Simulation summary

| crystal | case | theory | remark | ω_min of the three Ar vibrational modes in the frozen-host approximation [1/cm] | vibrational wavenumber of Ar in the frozen host (intermediate of three modes) [1/cm] | highest of the three Ar vibrational frequencies with host atoms fixed [1/cm] |
|---|---|---|---|---|---|---|
| single Ar atom inserted into amorphous TaN | in one cell, at the most stable site, with nearby atoms N 2.69, N 2.74, N 2.74, N 2.75, N 2.78, N 2.80, Ta 2.93, Ta 2.94, Ta 2.98, N 3.09, Ta 3.09, Ta 3.10, Ta 3.13, Ta 3.35, Ta 3.36, Ta 3.42 Å away | DFT (r2SCAN) | a most stable site has a host atom moved to another place, and a lower one may have been missed; a learned potential made the glass | 194 | 201 | 265 |
| an extra Ar atom in amorphous Ta2N | in one cell, at the most stable site, with nearby atoms N 2.71, N 2.72, Ta 2.74, N 2.81, Ta 2.82, Ta 2.86, N 2.92, N 2.97, Ta 3.17, Ta 3.30, Ta 3.38, Ta 3.47 Å away | DFT (r2SCAN) | a learned potential made the glass | 133 | 189 | 226 |